First-principles data

Task: estimate the r²SCAN result for an O atom (bonded to 1 In, 1 Ga and 1 Zn; 3.39 Å from the defect) at interstitial H (charge -1; as a hydroxyl; nearest metals Ga at 2.3 Å, Ga at 2.8 Å, In at 3.3 Å, In at 3.3 Å and In at 3.6 Å) in amorphous phase of InGaZnO$_{4}$ (270 K/ps quench) (remark: not checked against measurements; a learned potential made the glass; metals trap two of the electrons, and in HSE06 such forms are almost never as stable as charge +1; without the cell's charged background, about 0.2 eV higher per unit of positive charge; with the core hole its sign may differ).
Answer: initial-state O 1s binding-energy shift (relative to its element's mean in the defect-free film) -0.32 eV and initial-state O 1s binding-energy shift (relative to the same atom without the defect) -0.06 eV